Calculated properties

Calculations on Se1 Si2 (space group Cmcm) with r²SCANh yield an energy of formation of -0.22 eV/atom. With DFT-r2SCAN, we obtain for B1 Be1 Ta2 (space group P2_1/m) an energy of formation of -0.64 eV/atom. With DFT-r2SCAN, we obtain for Cu2 Li1 Pd5 (space group I4/mmm) an energy of formation of -0.19 eV/atom. Calculations on Sc5ZrN4 (space group P-3m1) with DFT-r2SCAN yield an energy of formation of -1.72 eV/atom.